Computed values

r2SCAN gives chlorine at an interstitial site in TaSi2 (space group P6_222) (additional low-lying site, Cl located 0.87 Å from the nearest unrelaxed Si position and adjacent to 5 Si and 2 Ta, host Si relaxed away from the lattice sites) a shortest Cl-Si distance of 2.18 Å and a shortest Cl-Ta distance of 2.28 Å.
r2SCAN predicts that a Zn atom (bonded to 4 O; 3.97 Å from the defect) at interstitial H (charge +1; as a hydroxyl; nearest metals Zn at 2.5 Å, In at 2.6 Å, In at 2.6 Å, Zn at 2.7 Å and In at 2.8 Å) in amorphous ternary oxide containing indium and zinc in a mole ratio of 2 to 1 (remark: not checked against measurements; a learned potential made the glass; without the cell's charged background, about 0.2 eV higher per unit of positive charge; with the core hole its sign may differ) has an initial-state Zn 1s binding-energy shift (relative to its element's mean in the defect-free film) of -0.17 eV and an initial-state Zn 1s binding-energy shift (relative to the same atom without the defect) of 0.05 eV.
HSE06-D3(BJ)//r2SCAN+rVV10 with a ωB97M-V cluster correction gives the etch step (*C)SiF3 + HF(g) + H2O(g) → *CH + H2O(g) + SiF4(g) (HF breaking the last Si-C back bond, with H2O as the proton's relay; once the site has reacted with 2 HF) on (0001) face of 4H-SiC with one hydrogen atom bonded to every surface silicon atom (0.98 nm² surface cell) (remark: not checked against measurements; on the hexagonally stacked one of this polytype's two terraces) a co-adsorption energy of both molecules before reaction (negative if bound) of -0.67 eV.
r2SCAN+rVV10 predicts that a regular Al-O bond near the interface of Al2O3 on Si(001) (1.8 Å into the amorphous Al2O3 from interface 1, the upper (001) face of Si against Al2O3, total charge 0, reaction: Al-O + H2O → Al-OH + H-O) (remark: one path at one site in one model; an end point may not be fully relaxed; more than one step, with one saddle converged; not checked against measurements) has a reverse barrier of 0.91 eV.
r2SCAN+rVV10 gives wurtzite Al0.67Sc0.33N(0001) grown on W(110) and capped with Al(111), under short-circuit conditions (8 cation planes thick, ordered alloy with zigzag chains of the rarer cation, bcc W and fcc Al strained to fit the film, abrupt single-domain model, polarized toward the top interface, planes counted from the interface that the polarization points away from) (remark: not checked against measurements) a mean cation Bader charge in cation plane 7 of 2.22 e and a mean cation Bader charge in cation plane 8 of 2.05 e.
LAK on r2SCAN geometries predicts that a Zn atom (bonded to 4 O; 3.91 Å from the defect) at an O vacancy holding two H (charge +2; as one H on metal and a hydroxyl; the missing O was bonded to 4 Zn; nearest metals Zn at 1.9 Å, Zn at 1.9 Å, Zn at 2.3 Å, Zn at 2.9 Å and Zn at 3.1 Å) in amorphous ternary oxide containing gallium and zinc in a mole ratio of 1 to 5 (remark: such values missed their lab check; a learned potential made the glass) has a quadrupole coupling C_Q of ⁶⁷Zn of -27.8 MHz.
PBEsol + Landauer transport gives the Al-decorated Σ9 (114)[1-10] symmetric tilt grain boundary in fcc Rh (substitutional (Rh replaced), solute loading 3.26 atoms per nm²) (remark: the same calculation in r2SCAN missed its lab check on pure metals' clean boundaries; may not be converged) a specific resistance added to the clean boundary's of 0.046 fΩ m², a specific resistance of 0.465 fΩ m², a mean electron reflection probability of 52.3 % and a Landauer conductance per area of 1.124 ×10¹⁵ S/m².
HSE06 gives the zirconium–zirconium complex (Zr_Al–Zr_Al) in alpha-Al2O3 (charge -1, spin 1/2, about Ci symmetry, nucleus: Al with 6 O at 1.85 to 2.00 Å, 3.55 Å from the atom with the most spin, mean of 2 alike) (remark: the isotropic part lacks core polarization) a principal ²⁷Al hyperfine value (smallest in size) of 6.56 MHz, a principal ²⁷Al hyperfine value (middle in size) of 6.57 MHz and a principal ²⁷Al hyperfine value (largest in size) of 8.15 MHz.
r2SCAN+rVV10//rev-vdW-DF2 gives SiH3SiH2 adsorbed on Ru/Si-terminated CsCl-type RuSi(110) precovered with 14.4 F per nm² (surface cell area 0.97 nm²) (remark: the same calculation in rev-vdW-DF2 missed its lab check on clean surfaces; the surface itself rearranges; the layer rearranges into a lower form than its reference; an adsorbed state may be short-lived; a bond is so stretched that an adsorbate may be little more than its pieces; the search may have missed a lower arrangement of the layer; may include a further rebuilding of the surface; the layer is metastable; the clean surface was searched harder than the layer) a change in adsorption energy from the clean surface (positive if weaker) of 2.33 eV.
RPBE//rev-vdW-DF2 gives CH3CH2O adsorbed on Ru(0001) with a precoverage of 2.9 CH2CHCH2 nm⁻² (surface cell area 1.02 nm²) (remark: the same calculation in rev-vdW-DF2 missed its lab check on clean surfaces) a formation energy (against CH4(g), H2O(g) and H2(g)) of 2.21 eV and a change in adsorption energy from the clean surface (positive if weaker) of 0.37 eV.
harmonic transition-state theory on RPBE//rev-vdW-DF2 predicts that the reaction AlH3(N(CH3)3)* → AlH2(N(CH3)3)* + H* on Al/Ir-terminated IrAl(110) precovered with 6.8 Cl per nm² (surface cell area 1.02 nm²) (remark: it may split as it lands; the saddle has no imaginary mode on a rigid slab; may be too fast, as any rise to the separated fragments isn't counted) has a log10 of the forward rate constant in s⁻¹ (200 °C) of 11.8, a log10 of the forward rate constant in s⁻¹ (300 °C) of 11.9 and a log10 of the forward rate constant in s⁻¹ (400 °C) of 12.0.
r2SCAN on r2SCAN+rVV10 geometries predicts that a Cl atom (bonded to W; one of 3 alike) of intact adsorbed WCl5 on α-cristobalite SiO2(101) with 4.9 single silanols per nm² (coverage 0.61 per nm²) (remark: less sure, as electrons probably drifted into a level that the hole pulls down) has a Bader charge of Cl (with the core hole, counting its charge) of 0.08 e and an adsorbate's gain of Bader electrons with the core hole (which overstates the charge transfer) of 0.09.